Simulation summary

r2SCAN+rVV10 run on trigonal MgTe(10-13) (P-3m1) finished: surface energy σ = 0.2 J/m^2
DFT (r2SCAN) run on monoclinic Gd2MoO5 (P21/c) finished: largest site-resolved magnetic moment = 6.87 Bohr magnetons, spontaneous magnetization = 0.00 T, lowest energy among non-FM spin configurations, referenced to FM = -25 meV per magnetic atom
DFT (r2SCAN) run on orthorhombic Ba2NiAs2 (Cmce) finished: net spin moment = 0.0 μ_B/atom
r2SCAN+U run on trigonal Y2CuFeO5 (P31m) finished: net spin moment = 0.0 μ_B/atom
DFT (r2SCAN) run on hexagonal RuIr3 (P63/mmc) finished: volumetric mass density = 20.03 g/cc, ΔE vs. competing phases = 43 meV per atom, E_coh per atom = 6.92 eV atom⁻¹, density of states at the Fermi level = 1.04 per eV per atom
DFT (r2SCAN) run on cubic Ti3Fe4Ge (Im-3m) finished: mean atomic volume = 12 Å^3/atom
DFT (r2SCAN) run on tetragonal MgMn2CSb (P4/mmm) finished: net spin moment = 0.0 μ_B/atom
r2SCAN+rVV10 run on tetragonal Ni4Pd(121) (I4/m) finished: surface energy σ = 2.2 J/m^2
r2SCAN+rVV10 run on monoclinic Al5BiP4 (Cm) finished: formation energy per atom = -0.5 eV atom⁻¹
PBEsol+DMFT at 600 K with a fixed double counting run on tetragonal Fe6NiRh4Ga (I-4m2) finished: relative DMFT spectral weight of the magnetic ions at the poorer gap edge (taken as 0 for no gap or a gap set by a wide band) = 0.00 %, average long-lived magnetic moment of the Fe atoms from DMFT = 2.58 Bohr magnetons
r2SCAN+rVV10 run on tetragonal HgBeSe2 (P41212) finished: net spin moment = 0.0 μ_B/atom
r2SCAN+rVV10 run on monoclinic ScWAs3 (C2/m) finished: formation energy per atom = -0.5 eV atom⁻¹